First-principles data

We ran r2SCAN+rVV10 on a (001) superlattice of rutile TiO2 and SiO2 (1 and 3 cation planes in turn, stress-free, space group Cmmm) (remark: not checked against measurements) and found that its theoretical band-gap energy is 2.22 eV.
We ran HSE06 on r2SCAN+rVV10 geometries on Ca-substituted polar orthorhombic Hf0.5Zr0.5O2 with Ca on 3.12% of cation sites and 1.56% of the O sites vacant to compensate it ((111) film at -2% biaxial strain, one quasi-random Zr16Hf15CaO63 cell, lowest unconstrained path found for polarization reversal in 32 formula units) and found that its theoretical band-gap energy (at the transition state) is 5.27 eV.
When ZrO2:Sn (Pca2₁, Sn on 6.25% of cation sites) (stress-free, one quasi-random Zr30Sn2O64 cell) is calculated with HSE06 on r2SCAN+rVV10 geometries (remark: not checked against measurements), the theoretical band-gap energy (counting any defect levels) is 5.29 eV.
We ran HSE06 on r2SCAN+rVV10 geometries on La-substituted polar orthorhombic HfO2 with La on 6.25% of cation sites and 1.56% of the O sites vacant to compensate it (stress-free, one quasi-random Hf30La2O63 cell, lowest unconstrained path found for polarization reversal in 32 formula units) and found that its theoretical band-gap energy (at the transition state) is 5.19 eV.
We ran HSE06 on the tetragonal P42/nmc phase of ZrO2 with Ga (6.25% of cation sites) and Sc (6.25% of cation sites), charge-balanced by vacancies on 3.12% of the O sublattice (stress-free, one quasi-random Zr28Ga2Sc2O62 cell) (remark: not checked against measurements) and found that its theoretical band-gap energy (counting any defect levels) is 5.50 eV.
When layered hexagonal phase of GaN containing calcium at 8.33% and tantalum at 4.17% of the cation sites, constrained to stay flat (stress-free, one quasi-random Ga42Ca4Ta2N48 cell) is calculated with LDA (remark: the same calculation in HSE06 missed its lab check), the theoretical band-gap energy (counting any defect levels) is 1.50 eV.
When Al-substituted perovskite CaTiO3 (1 Al_Ti + 1 H_i per 8 f.u.) (lowest arrangement found, stress-free, space group P1) is calculated with PBEsol (remark: not checked against measurements), the theoretical band-gap energy is 2.42 eV.
When Hf0.5Zr0.5O2:Ge (Pca2₁, Ge on 6.25% of cation sites) ((111) film at +1% biaxial strain, one quasi-random Hf15Zr15Ge2O64 cell, uniform polarization reversal with the polar and spacer layers swapping roles) is calculated with HSE06 on r2SCAN+rVV10 geometries (remark: another path to the same state is lower), the theoretical band-gap energy (at the transition state) is 5.80 eV.
When orthorhombic zirconium diiodide (ZrI2) [Pmn21] is calculated with optB88-vdW//rev-vdW-DF2 (remark: on a k-mesh that can miss the band edges), the theoretical band-gap energy is 0.28 eV. When ZrI2 (Pmn21) is measured, the band gap is 0.1 eV (β (WTe2 type), approximate, electrical).
We ran DD-PBE0 on r2SCAN+rVV10 geometries on anatase TiO2 ((001) film at -0.5% biaxial strain, space group I41/amd) (remark: not checked against measurements) and found that its theoretical band-gap energy is 3.55 eV.
We ran PBEsol on the tetragonal P42/nmc phase of ZrO2 with 6.25% of its cations replaced by Sr, one adjacent cation plane after another along the c axis of the polar phase, and 3.12% of its O atoms removed for charge neutrality (stress-free, Zr30Sr2O62 cell) (remark: not checked against measurements; the tetragonal cell is distorted, and is tetragonal only on average) and found that its theoretical band-gap energy (counting any defect levels) is 3.70 eV.
We ran PBEsol on polar orthorhombic (Pca21) HfO2 with Y on 12.5% of the cation sites, Ti on 6.25% of the cation sites and compensating vacancies on 3.12% of the O sites (stress-free, one quasi-random Hf26Y4Ti2O62 cell) (remark: not checked against measurements; the polar phase is strongly distorted) and found that its theoretical band-gap energy (counting any defect levels) is 3.00 eV.
We ran HSE06 on r2SCAN+rVV10 geometries on calcium-doped o-HfO2 (Pbcn), dopant content 3.12% of cation sites, compensating oxygen-vacancy content 1.56% of oxygen sites (clamped to the polar phase's (111) plane at +3% biaxial strain, in its own lowest orientation, one quasi-random Hf31CaO63 cell) (remark: not checked against measurements) and found that its theoretical band-gap energy (counting any defect levels) is 5.45 eV.
We ran HSE06 on r2SCAN+rVV10 geometries on Al- and Nb-codoped o-ZrO2 (Pca2₁), Al at 12.5% and Nb at 12.5% of the cation sublattice (stress-free, one quasi-random Zr24Al4Nb4O64 cell) (remark: not checked against measurements) and found that its theoretical band-gap energy (counting any defect levels) is 4.62 eV.
When the antipolar Pbca polymorph of Hf0.5Zr0.5O2 co-substituted with yttrium (3.12% of metal sites) and gadolinium (3.12% of metal sites) and compensated by oxygen vacancies (1.56% of oxygen sites) (stress-free, one quasi-random Hf15Zr15YGdO63 cell) is calculated with LDA (remark: not checked against measurements; 4f levels left out), the theoretical band-gap energy (counting any defect levels) is 3.46 eV.
When tetragonal lead titanate is calculated with G0W0@PBEsol on r2SCAN+rVV10 geometries (remark: not checked against measurements; functionals give different forms of the perovskite cell), the theoretical band-gap energy is 3.70 eV.
We ran HSE06 on r2SCAN+rVV10 geometries on Ga0.75Sc0.25N with 2.08% cation-site B doping in the layered-hexagonal (h-BN-type) phase, layers held planar (stress-free, one quasi-random Ga35Sc12BN48 cell) (remark: this method missed its lab check) and found that its theoretical band-gap energy (counting any defect levels) is 2.85 eV.
When monoclinic (P21/c) ZrO2 with Al on 12.5% of the cation sites and compensating vacancies on 3.12% of the O sites, with the dopants filling adjacent cation planes in turn, normal to the polar phase's a axis (stress-free, Zr28Al4O62 cell) is calculated with HSE06 (remark: not checked against measurements), the theoretical band-gap energy (counting any defect levels) is 5.27 eV.
When wurtzite AlN co-doped with Zn (12.5% of cation sites) and Mo (4.17% of cation sites) (stress-free, one quasi-random Al40Zn6Mo2N48 cell) is calculated with PBEsol (remark: the same calculation in HSE06 missed its lab check), the theoretical band-gap energy (counting any defect levels) is 0.47 eV.
We ran HSE06 on r2SCAN+rVV10 geometries on a parallel bilayer of MoSe2 in AbA BcB stacking (at -2% biaxial strain, sites lettered from the bottom, anions in capitals) (remark: not checked against measurements) and found that its theoretical band-gap energy is 1.83 eV.
We ran r2SCAN+rVV10 on antipolar Pbca-ZrO2 with 6.25% of the host cations replaced by germanium (clamped to the polar phase's (111) plane at +2% biaxial strain, in its own lowest orientation, one quasi-random Zr30Ge2O64 cell) (remark: not checked against measurements) and found that its theoretical band-gap energy (counting any defect levels) is 3.74 eV.
We ran LDA on Ba-substituted polar orthorhombic ZrO2 with Ba on 3.12% of cation sites and 1.56% of the O sites vacant to compensate it (clamped to the polar phase's (111) plane at 0% biaxial strain, in its own lowest orientation, one quasi-random Zr31BaO63 cell) (remark: not checked against measurements) and found that its theoretical band-gap energy (counting any defect levels) is 3.70 eV.
When Al-doped polar orthorhombic HfO2 (Pca2₁) with Al on 12.5% of cation sites, compensating vacancies on 3.12% of O sites, and the dopants filling adjacent cation planes normal to b in turn (stress-free, Hf28Al4O62 cell) is calculated with HSE06 on r2SCAN+rVV10 geometries (remark: not checked against measurements), the theoretical band-gap energy (counting any defect levels) is 5.63 eV.
When Ba-substituted polar orthorhombic Hf0.5Zr0.5O2 with Ba on 3.12% of cation sites and 1.56% of the O sites vacant to compensate it (stress-free, one quasi-random Zr16Hf15BaO63 cell) is calculated with HSE06 (remark: not checked against measurements), the theoretical band-gap energy (counting any defect levels) is 5.42 eV.